Compound; Space group; Case; Theory; Theoretical band gap [eV]
ordered InP0.125As0.875; R3m; -; PBE0; 0.93
BaRuAs; P4/nmm; on the lattice of BaRuP; r2SCAN+D3(BJ); 0.00